Calculated properties

We ran perturbation theory (r²SCAN) on rhombohedral W3MoTe2Se6 (R3m) (temperature: 600, bands: hse06, carriers: electrons, doping: 19) and found that its optical dielectric constant (AMSET input) is 12.7. When AgAl3Sb2Te2 (P-4m2) (temperature: 300) is calculated with r²SCAN+rVV10, the LTC in the direction of easiest heat flow at 300 K from the phonon Boltzmann equation at the r2SCAN level is 4.72 W/mK, the lattice contribution to the thermal conductivity at 300 K (directional average, single isotope per element, r2SCAN + BTE) is 3.64 W/mK, the four-phonon contribution to the total scattering rate of heat-carrying phonons at 300 K (BTE, r2SCAN) is 25.7 %, the thermal-conductivity-weighted median phonon mean free path at 300 K from r2SCAN BTE calculations is 23.2 nm, the κ_lat along the a axis at 300 K from the phonon Boltzmann equation in r2SCAN is 4.72 W/mK and the κ_ph(300 K) parallel to b from the Peierls–Boltzmann equation at the r²SCAN level is 4.72 W/mK.